DFT results

Task: estimate the PET-OMAD-S (machine-learned potential) result for SnGeSeTe (R3m).
Answer: elastic constant C44 32.52 GPa and Poisson's ratio (Hill average) 0.248

Task: estimate the PET-OMAD-S+D3(BJ) (machine-learned potential) result for In5P4Sb (R3m).
Answer: elastic constant C44 12.18 GPa

Task: estimate the r2SCAN+D3(BJ) result for tantalum arsenide (I41md).
Answer: elastic constant C44 100.9 GPa, Poisson's ratio (Hill average) 0.258, longitudinal speed of sound in a polycrystal 5.258 km/s, transverse speed of sound in a polycrystal 3.001 km/s and elastic Debye temperature 385.5 K

Q: What does DFT (PBEsol) give for K2O6BrCl (R3m)?
A: The elastic constant C44 is 12.42 GPa, the highest zone-centre vibration of the computed cell is 922.4 cm⁻¹, the energy of mixing from KO3Br and KO3Cl in the R3m structure is 7.786 meV/atom, the Poisson's ratio (Hill average) is 0.230, the longitudinal speed of sound in a polycrystal is 3.307 km/s and the transverse speed of sound in a polycrystal is 1.959 km/s.

Q: What does SevenNet-0 (machine-learned potential) give for PbSb2O6 (P-31m)?
A: The elastic constant C44 is 34.08 GPa, the Poisson's ratio (Hill average) is 0.300, the longitudinal speed of sound in a polycrystal is 4.622 km/s, the transverse speed of sound in a polycrystal is 2.472 km/s and the elastic Debye temperature is 331.4 K.

Q: What does PET-OMAD-S+D3(BJ) (machine-learned potential) give for BiSbSeTe2 (R3m)?
A: The elastic constant C44 is 36.62 GPa and the Poisson's ratio (Hill average) is 0.297.

Task: estimate the MACE-MPA-0 (machine-learned potential) result for In3Al2P3As2 (R3m).
Answer: elastic constant C44 23.80 GPa

Task: estimate the SevenNet-0+D3(BJ) (machine-learned potential) result for MgCdGe2O6 (R3).
Answer: elastic constant C44 50.43 GPa, highest zone-centre vibration of the computed cell 676.5 cm⁻¹, Poisson's ratio (Hill average) 0.318, longitudinal speed of sound in a polycrystal 6.541 km/s, transverse speed of sound in a polycrystal 3.382 km/s and elastic Debye temperature 512.1 K

Q: What does PET-OMAD-S (machine-learned potential) give for ZrWC2 (P-6m2)?
A: The elastic constant C44 is 89.18 GPa, the Poisson's ratio (Hill average) is 0.284, the longitudinal speed of sound in a polycrystal is 6.328 km/s, the transverse speed of sound in a polycrystal is 3.477 km/s and the elastic Debye temperature is 510.1 K.

Task: estimate the PET-OMat-S (machine-learned potential) result for CdMnTe2 (P-3m1).
Answer: elastic constant C44 6.80 GPa

Task: estimate the PET-OMat-S+D3(BJ) (machine-learned potential) result for Al5P3As2 (R3m).
Answer: elastic constant C44 38.33 GPa

Task: estimate the MACE-MPA-0 (machine-learned potential) result for Pd3PtAl3Ge (R3).
Answer: elastic constant C44 53.68 GPa, highest zone-centre vibration of the computed cell 279.4 cm⁻¹, energy of mixing from Pd4Al3Ge and Pt4Al3Ge in the R3 structure -26.51 meV/atom, Poisson's ratio (Hill average) 0.326, longitudinal speed of sound in a polycrystal 4.775 km/s and transverse speed of sound in a polycrystal 2.428 km/s

Task: estimate the SevenNet-l3i5 (machine-learned potential) result for ScTaRuFe (P4mm).
Answer: elastic constant C44 44.66 GPa, Poisson's ratio (Hill average) 0.352, longitudinal speed of sound in a polycrystal 4.380 km/s, transverse speed of sound in a polycrystal 2.094 km/s and elastic Debye temperature 281.2 K

Q: What does DFT (PBEsol) give for InGaSb2 (P3m1) (remark: doubtful)?
A: The elastic constant C44 is 19.89 GPa, the Poisson's ratio (Hill average) is 0.298, the Vickers hardness (empirical estimate) is 3.324 GPa, the longitudinal speed of sound in a polycrystal is 3.675 km/s, the transverse speed of sound in a polycrystal is 1.971 km/s and the elastic Debye temperature is 207.8 K.

Q: What does PET-OMat-S (machine-learned potential) give for Zr3CN2 (I4/mmm)?
A: The elastic constant C44 is 130.9 GPa.

Task: estimate the PET-MAD-S 1.6 (machine-learned potential) result for BiTaN2S (P-6m2).
Answer: elastic constant C44 24.75 GPa and Poisson's ratio (Hill average) 0.423